Calculations on Al6SbAs5 [Cm] with PBEsol yield a heat of formation of -0.13 eV/atom.
Calculations on AsSI [#11] with MACE-MPA-0+D3(BJ) (machine-learned potential) yield a heat of formation of -0.40 eV/atom.
With SOGGA, we obtain for Au2InAl3 [#115] an average volume per atom of 19.1 Å^3/atom.
With optB86b-vdW, we obtain for InGa2BAs4 [#160] ((0001) plane strained biaxially by -2.4%) a density of states within about 0.2 eV of the Fermi energy of 0.037 states/eV per atom.
Calculations on Hf2NbVN2 [#6] with rMS-RPBEl (remark: doubtful: it includes the strain energy of another functional's geometry) yield a heat of formation of -0.97 eV/atom.
With PBEsol, we obtain for TaNiSi [#216] (under 5 GPa) (remark: without LO-TO splitting) a highest Γ-point phonon frequency of 324 cm^-1.
With PBEsol, we obtain for BeCdSn2SbAs3 [#8] ((001) plane strained biaxially by -2.4%) a computed VBM–CBM gap of 0.00 eV.
Calculations on TaNbSi2C4 [#156] ((10-10) in-plane biaxial strain of -4.5%, no out-of-plane cell relaxation) with HSE12s yield a computed VBM–CBM gap of 0.00 eV.
Calculations on PtNiGe2 [#26] with PBEsol yield a computed VBM–CBM gap of 0.00 eV.
Calculations on BaAuO2 [#194] (shear strain of +3.38% between the [0001] and [11-20] directions) with HISS (remark: doubtful: the run may have ended in a false, metastable or unconverged electronic or spin state; without LO-TO splitting) yield a highest Γ-point phonon frequency of 766 cm^-1.
Calculations on NaC2O2 [C2/m] with OFR2 yield a computed direct band gap of 2.244 eV.
With PBEsol, we obtain for Ge6S2Te3Se [Cm] a lowest optical-branch frequency at the BZ center (negative for an imaginary mode) of 46.77 cm^-1.